Simulation summary

Formula  Space group  Method  Result
YInBr6  C2  r²SCAN+rVV10  rms displacement at 298 K (Y, a) 0.135 Å; rms displacement at 298 K (Y, b) 0.133 Å; rms displacement at 298 K (Y, c) 0.171 Å; rms displacement at 298 K (In, a) 0.137 Å; rms displacement at 298 K (In, b) 0.135 Å; rms displacement at 298 K (In, c) 0.150 Å
AgIn2PSe2  I-4m2  r²SCAN+rVV10  rms displacement at 298 K (Ag, c) 0.219 Å; rms displacement at 298 K (Ag, perpendicular to c) 0.223 Å; rms displacement at 298 K (In, c) 0.134 Å; rms displacement at 298 K (In, perpendicular to c) 0.122 Å; rms displacement at 298 K (P, c) 0.128 Å; rms displacement at 298 K (P, perpendicular to c) 0.114 Å
CuIn2PSe2  I-4m2  r²SCAN+rVV10  rms displacement at 298 K (Se, c) 0.109 Å; rms displacement at 298 K (Se, perpendicular to c) 0.108 Å
LaNiTeO6  C2  r²SCAN+U  rms displacement at 298 K (Te, a) 0.059 Å; rms displacement at 298 K (Te, b) 0.058 Å; rms displacement at 298 K (Te, c) 0.067 Å; rms displacement at 298 K (O, a) 0.086 Å; rms displacement at 298 K (O, b) 0.087 Å; rms displacement at 298 K (O, c) 0.091 Å
AgScCr2O8  I-4m2  r²SCAN  rms displacement at 298 K (O, c) 0.110 Å; rms displacement at 298 K (O, perpendicular to c) 0.124 Å
Cu2HgSnTe2S2  Fmm2  r²SCAN+rVV10  rms displacement at 298 K (Cu, a) 0.142 Å; rms displacement at 298 K (Cu, b) 0.150 Å; rms displacement at 298 K (Cu, c) 0.152 Å; rms displacement at 298 K (Hg, a) 0.150 Å; rms displacement at 298 K (Hg, b) 0.202 Å; rms displacement at 298 K (Hg, c) 0.150 Å
MgPSeS2  C2/m  r²SCAN+rVV10  rms displacement at 298 K (Mg, a) 0.102 Å; rms displacement at 298 K (Mg, b) 0.101 Å; rms displacement at 298 K (Mg, c) 0.142 Å; rms displacement at 298 K (P, a) 0.085 Å; rms displacement at 298 K (P, b) 0.084 Å; rms displacement at 298 K (P, c) 0.106 Å
CuAuIn2S4  Fmm2  r²SCAN  rms displacement at 298 K (In, a) 0.115 Å; rms displacement at 298 K (In, b) 0.116 Å; rms displacement at 298 K (In, c) 0.118 Å; rms displacement at 298 K (S, a) 0.111 Å; rms displacement at 298 K (S, b) 0.120 Å; rms displacement at 298 K (S, c) 0.108 Å
Cu3AsSe2S2  Fmm2  r²SCAN  rms displacement at 298 K (Cu, a) 0.127 Å; rms displacement at 298 K (Cu, b) 0.122 Å; rms displacement at 298 K (Cu, c) 0.124 Å; rms displacement at 298 K (As, a) 0.091 Å; rms displacement at 298 K (As, b) 0.088 Å; rms displacement at 298 K (As, c) 0.088 Å
Mg2RhIrO8  Cmmm  r²SCAN  rms displacement at 298 K (Ir, a) 0.054 Å; rms displacement at 298 K (Ir, b) 0.056 Å; rms displacement at 298 K (Ir, c) 0.049 Å; rms displacement at 298 K (O, a) 0.076 Å; rms displacement at 298 K (O, b) 0.082 Å; rms displacement at 298 K (O, c) 0.070 Å
K3Fe2O4  Fdd2  r²SCAN+U  rms displacement at 298 K (K, a) 0.147 Å; rms displacement at 298 K (K, b) 0.124 Å; rms displacement at 298 K (K, c) 0.116 Å; rms displacement at 298 K (Fe, a) 0.081 Å; rms displacement at 298 K (Fe, b) 0.085 Å; rms displacement at 298 K (Fe, c) 0.087 Å
MgInAlF6  P312  r²SCAN  rms displacement at 298 K (Mg, c) 0.135 Å; rms displacement at 298 K (Mg, perpendicular to c) 0.099 Å; rms displacement at 298 K (In, c) 0.186 Å; rms displacement at 298 K (In, perpendicular to c) 0.175 Å; rms displacement at 298 K (Al, c) 0.124 Å; rms displacement at 298 K (Al, perpendicular to c) 0.096 Å
Sr2MnHfS5  Cmc21  r²SCAN  rms displacement at 298 K (Sr, a) 0.089 Å; rms displacement at 298 K (Sr, b) 0.113 Å; rms displacement at 298 K (Sr, c) 0.132 Å; rms displacement at 298 K (Mn, a) 0.106 Å; rms displacement at 298 K (Mn, b) 0.127 Å; rms displacement at 298 K (Mn, c) 0.110 Å
NaSr3Be3(BO3)3F4  R3m  r²SCAN  rms displacement at 298 K (B, c) 0.088 Å; rms displacement at 298 K (B, perpendicular to c) 0.086 Å; rms displacement at 298 K (O, c) 0.124 Å; rms displacement at 298 K (O, perpendicular to c) 0.098 Å; rms displacement at 298 K (F, c) 0.106 Å; rms displacement at 298 K (F, perpendicular to c) 0.105 Å
monoclinic Ga2S3  -  r²SCAN  rms displacement at 298 K (Ga, a) 0.100 Å; rms displacement at 298 K (Ga, b) 0.099 Å; rms displacement at 298 K (Ga, c) 0.093 Å; rms displacement at 298 K (S, a) 0.105 Å; rms displacement at 298 K (S, b) 0.103 Å; rms displacement at 298 K (S, c) 0.108 Å
Ga3PSe3  Pmn21  r²SCAN  rms displacement at 298 K (Ga, a) 0.100 Å; rms displacement at 298 K (Ga, b) 0.098 Å; rms displacement at 298 K (Ga, c) 0.102 Å; rms displacement at 298 K (P, a) 0.086 Å; rms displacement at 298 K (P, b) 0.090 Å; rms displacement at 298 K (P, c) 0.088 Å